ScTiCo4Ga6 (space group Amm2) by HSE06 => E_mix (ref. ScCo2Ga3 and TiCo2Ga3, both Cmcm) 9.384 meV atom⁻¹